{"formula": "As dangling bond (backed by one Al, one Ga and one In) with added F near the interface of Al2O3 on As-terminated In0.5Ga0.5As(001)", "case": "0.8 Å deep in In0.5Ga0.5As, measured from interface 2, its As-terminated (001) bottom face adjoining Al2O3", "xc": "HISS", "remark": "one site in one model; the carrier is trapped on other atoms nearby; the site was built around H, so may be tight; a lower structure may be missing; a nearby site is lower; a lower state of another sort isn't counted; not checked against measurements", "F binding energy at fixed charge state q = 0 (free-atom reference, positive = bound) [eV]": 3.63}
{"formula": "O vacancy with added F near the amorphous HfO2/amorphous In3GaZn2O8 interface", "case": "distance from interface 1 into the amorphous In3GaZn2O8: 2.9 Å", "xc": "HSE06", "remark": "one site in one model; not checked against measurements", "F binding energy at fixed charge state q = +1 (free-atom reference, positive = bound) [eV]": 5.33}
{"formula": "an O vacancy with added F near the interface of amorphous HfO2 on amorphous InGaZnO4", "case": "6.3 Å into the amorphous InGaZnO4 from interface 1", "xc": "HSE06", "remark": "one site in one model; a nearby site is lower; a lower state of another sort isn't counted; a lower structure may be missing; not checked against measurements", "binding energy of F relative to a free F atom (positive if bound), Fermi level at the VBM of amorphous InGaZnO4 [eV]": 2.61, "F binding energy with E_F at midgap of a-InGaZnO4 (free-atom reference, positive = bound) [eV]": 3.93}
{"formula": "O vacancy with added F near the amorphous SiO2/amorphous InGaZnO4 interface (model 2)", "case": "distance from interface 1 into the amorphous InGaZnO4: 6.6 Å", "xc": "HSE06", "remark": "one site in one model; not checked against measurements", "F binding energy at fixed charge state q = +1 (free-atom reference, positive = bound) [eV]": 6.16, "energy released on binding a free F atom, with the Fermi level at the conduction-band minimum of amorphous InGaZnO4 [eV]": 5.52}
{"formula": "a C dangling bond (backed by three Si) with added F near the interface of SiO2 on 4H-SiC(11-20)", "case": "0.9 Å into the 4H-SiC from interface 1", "xc": "r2SCAN", "remark": "one site in one model; the site was built around H, so may be tight; a lower structure may be missing; not checked against measurements", "F binding energy at fixed charge state q = 0 (free-atom reference, positive = bound) [eV]": 3.69, "F binding energy E_b (vs. free atom, positive = bound, E_F at the 4H-SiC VBM) [eV]": 3.69, "binding energy relative to an isolated F atom with the Fermi level at midgap of 4H-SiC (positive = bound) [eV]": 3.69, "binding energy with respect to free atomic fluorine for a Fermi level at the 4H-SiC conduction-band edge (positive means favourable) [eV]": 2.58}
{"formula": "Ge dangling bond (backed by three O) with added F near the interface of nitrided GeO2 on Ge(001)", "case": "distance from interface 1 into the amorphous GeO2: 5.1 Å", "xc": "HISS", "remark": "one site in one model; the site was built around H, so may be tight; a lower structure may be missing; not checked against measurements", "F binding energy at fixed charge state q = 0 (free-atom reference, positive = bound) [eV]": 5.46, "dissociation energy to release a free F atom with the Fermi level at midgap of Ge (positive if bound) [eV]": 5.46, "energy required to remove F as a free atom with E_F at the bottom of the Ge conduction band [eV]": 5.23}
{"formula": "Si dangling bond (backed by three O) with added F near the interface of SiO2 on Si(001) (model 3)", "case": "distance from interface 2 into the amorphous SiO2: 3.6 Å", "xc": "HSE06", "remark": "one site in one model; the site was built around H, so may be tight; a lower structure may be missing; not checked against measurements", "F binding energy at fixed charge state q = 0 (free-atom reference, positive = bound) [eV]": 6.94, "E_b vs. free F atom (E_F = E_V of Si, positive if bound) [eV]": 6.86, "dissociation energy to release a free F atom with the Fermi level at midgap of Si (positive if bound) [eV]": 6.94, "energy required to remove F as a free atom with E_F at the bottom of the Si conduction band [eV]": 6.94}
{"formula": "O vacancy with added F near the amorphous Al2O3/amorphous SiO2 interface", "case": "distance from interface 1 into the amorphous Al2O3: 1.2 Å", "xc": "HSE06", "remark": "one site in one model; not checked against measurements", "F binding energy at fixed charge state q = +1 (free-atom reference, positive = bound) [eV]": 7.05, "energy released on binding a free F atom, with the Fermi level at the conduction-band minimum of amorphous Al2O3 [eV]": 5.02}
{"formula": "O vacancy with added F near the amorphous Al2O3/amorphous InGaZnO4 interface", "case": "distance from interface 2 into the amorphous Al2O3: 0.4 Å", "xc": "r2SCAN", "remark": "one site in one model; not checked against measurements", "F binding energy at fixed charge state q = +1 (free-atom reference, positive = bound) [eV]": 6.61}
{"formula": "O vacancy with added F near the amorphous HfO2/amorphous InGa3Zn2O8 interface", "case": "distance from interface 2 into the amorphous HfO2: 0.1 Å", "xc": "HISS", "remark": "one site in one model; the defect moves or rebonds away from this site; a lower structure may be missing; not checked against measurements", "binding energy of F relative to a free F atom (positive if bound), Fermi level at the VBM of amorphous InGa3Zn2O8 [eV]": 0.98, "F binding energy with E_F at midgap of a-InGa3Zn2O8 (free-atom reference, positive = bound) [eV]": 2.88, "energy released on binding a free F atom, with the Fermi level at the conduction-band minimum of amorphous InGa3Zn2O8 [eV]": 4.79}
{"formula": "C dangling bond with three Si neighbors and an added F atom near the 4H-SiC(0001)/Al2O3 interface", "case": "in the 4H-SiC, 1.1 Å away from interface 2 with Al2O3, C face (000-1)", "xc": "r2SCAN", "remark": "one site in one model; the site was built around H, so may be tight; a lower structure may be missing; the passivant also bonds to other atoms; not checked against measurements", "F binding energy at fixed charge state q = 0 (free-atom reference, positive = bound) [eV]": 3.35, "F binding energy E_b (vs. free atom, positive = bound, E_F at the 4H-SiC VBM) [eV]": 3.35, "binding energy relative to an isolated F atom with the Fermi level at midgap of 4H-SiC (positive = bound) [eV]": 2.99, "binding energy with respect to free atomic fluorine for a Fermi level at the 4H-SiC conduction-band edge (positive means favourable) [eV]": 1.68}